Calculated properties

crystal & space group & theory & heat of formation [eV per atom] \\
\hline
WSiGe & P3212 & SCAN & 0.02 \\
Y$_2$PTe & R$\bar{3}$m, no. 166 & DFT-LDA & -1.67 \\